First-principles data

β-Si3N4 (0001) with surface densities of 6.0 nm⁻² for NH2 and 6.0 nm⁻² for NH, surface N atom (bonded to 2 Si, and to Hf of the adsorbate; 1.5 Å below the adsorbate-free surface's top heavy atom) beside the adsorbed product of the step N-H* + HfBr4 → N-HfBr3* + HBr, adsorbate coverage of 0.67 per nm² | r2SCAN on r2SCAN+rVV10 geometries (remark: the product may have lower forms) | Bader charge of N (ground state): -2.11 e | Bader charge of N (with the core hole, counting its charge): -1.61 e